Calculated properties

According to rSCAN, CdI2-type SnSe₂ (remark: doubtful: it includes the strain energy of another functional's geometry) has an energy difference ΔE with respect to the I4/mcm phase of -215.5 meV/atom.

At the HISS level, Zr₂Si in I4/mmm (remark: doubtful: it includes the strain energy of another functional's geometry) shows an energy difference ΔE with respect to the I4/mcm phase of 156.5 meV/atom.

According to RPA@r2SCAN, SiS2 in P63/mmc has an energy difference ΔE with respect to the I4/mcm phase of 575.4 meV/atom.

According to r2SCAN-L, Ca₂Ag in P-62m (remark: doubtful: it includes the strain energy of another functional's geometry) has an energy difference ΔE with respect to the I4/mcm phase of 4.59 meV/atom.

According to PET-OMAD-S (machine-learned potential), InAlS₂ in C2/m (remark: doubtful: it includes the strain energy of another functional's geometry) has an energy difference ΔE with respect to the I4/mcm phase of 51.04 meV/atom.

At the SevenNet-l3i5 (machine-learned potential) level, Co2B in Pnma (remark: doubtful: it relaxed to a cell whose proportions differ from the given one's by over 8%) shows an energy difference ΔE with respect to the I4/mcm phase of 29.04 meV/atom.

According to WC, cubic BaZrO3 in Pm-3m (started as P4/mbm) (remark: doubtful: it includes the strain energy of another functional's geometry) has an energy difference ΔE with respect to the I4/mcm phase of 1.18 meV/atom.